DFT results

Within HSE06, a Ga dangling bond (backed by three N) with added O near the interface of SiO2 on the polar faces of GaN (0.6 Å into the GaN from interface 1, the Ga face, (0001), of GaN against SiO2) (remark: one site in one model; shallow levels aren't counted; a lower structure may be missing; the passivant also bonds to other atoms; a nearby site is lower; a lower state of another sort isn't counted) is found to have a stable charge state q at E_F = E_V (GaN) of 1 e and an equilibrium charge state with E_F at the conduction band edge of GaN of -1 e.